DFT results

HSE06 ΔSCF on r²SCAN+rVV10 geometries gives a surface Al atom (bonded to 3 O, and to Cl of the adsorbate; 0.5 Å above the adsorbate-free surface's top heavy atom) beside reacted SnCl4 (split into Cl3Sn (on Al and O) and Cl (on Al)) on bare α-Al2O3(0001) (coverage 0.73 per nm²) (remark: its lab check passed, but had no case like this; other products may be lower) an Al 2p3/2 relative binding energy (substrate line set to zero) of -0.75 eV.

HSE06 ΔSCF on r²SCAN+rVV10 geometries predicts that a surface Al atom (bonded to 3 N, and to F of the adsorbate; 0.1 Å above the adsorbate-free surface's top heavy atom) beside reacted HF (split into F (on Al) and H (on N)) on bare AlN(10-10) (coverage 1.08 per nm²) (remark: its lab check passed, but had no case like this; other products may be lower) has an Al 2p3/2 relative binding energy (substrate line set to zero) of 0.69 eV.